[PET-OMat-S (machine-learned potential)] ordered Sn0.1Si0.4Ge0.5 in No. 82, +1.6% [001] uniaxial strain: strain energy E_s = 1.591 meV atom⁻¹, stress along the uniaxial loading direction (positive for tension) = 1.402 GPa